[HISS] Zr3Pd2In (P4/mmm), Cd substituting for In, 1 in 4 (remark: doubtful: it relaxed to a cell whose proportions differ from the given one's by over 8%): DOS near EF (about ±0.4 eV) = 0.658 states/eV per atom
[r²SCAN] ordered In0.625Ga0.375Te (I4/mmm, tetragonal), neutral vacant tellurium site (next to 1 Ga and 5 In), periodic cell with 32 atoms: DOS near EF (about ±0.4 eV) = 0.392 states/eV per atom
[LDA] ordered Zr3Ga0.5Al0.5 (P-6m2, hexagonal), neutral gallium on the zirconium site (site 1 of 2), periodic cell with 48 atoms: DOS near EF (about ±0.4 eV) = 0.913 states/eV per atom
[MS-PBEl] Hf2 Mo3 Nb1 (R-3m, rhombohedral): DOS near EF (about ±0.4 eV) = 0.710 states/eV per atom
[SCAN] Rh3Pb2S2 (R-3m), Cd substituting for Pb (6-fold site), 1 in 8: DOS near EF (about ±0.4 eV) = 0.379 states/eV per atom
[vdW-DF3-opt1] CaLa3Ti4O12 (Pm), S substituting for O (site 7 of 8), 1 in 24: DOS near EF (about ±0.4 eV) = 0.393 states/eV per atom
[GGA-PBEsol] Al1 Cu2 Ti3 (P4/mmm, tetragonal), neutral titanium on the aluminum site, periodic cell with 24 atoms: DOS near EF (about ±0.4 eV) = 1.121 states/eV per atom
[SCAN+rVV10] Al2 Au4 Mg1 Y1 (R-3m, rhombohedral): DOS near EF (about ±0.4 eV) = 0.359 states/eV per atom